First-principles data

Formula, Space group, Case, Method, Remark, Result
Pt4SiGe3, Pm, -, DFT (PBEsol), -, density of states within about 0.2 eV of the Fermi energy 0.241 states/eV per atom
CdSiSeTe2, R3m, -1.2% biaxial strain in the (0001) plane, rVV10, "doubtful: the k-mesh, or the interpolation on it, may be too coarse", density of states within about 0.2 eV of the Fermi energy 0.455 states/eV per atom
TiHfMoSi6, P2, -, DFT (PBEsol), -, density of states within about 0.2 eV of the Fermi energy 0.266 states/eV per atom
gamma-molybdenum monocarbide, P-6m2, -, DFT-LDA, -, density of states within about 0.2 eV of the Fermi energy 0.206 states/eV per atom; Fermi-surface average of v_F 5.757 10⁵ m/s
Sr2Ta2Ir4Ga, C2/m, -, r2SCAN meta-GGA, -, density of states within about 0.2 eV of the Fermi energy 0.470 states/eV per atom
Mn2PAs, Pmn21, +1.5% isotropic strain within the (001) plane, DFT (PBEsol), "doubtful: the average over energy may be far from the value at the Fermi level itself, and can even change the other way", density of states within about 0.2 eV of the Fermi energy 0.553 states/eV per atom
rock-salt VO, Fm-3m, -, DFT (PBE), not the ground state; doubtful, density of states within about 0.2 eV of the Fermi energy 1.310 states/eV per atom
Mg2Ni3P, R-3m, -, DFT (PBE), -, density of states within about 0.2 eV of the Fermi energy 0.527 states/eV per atom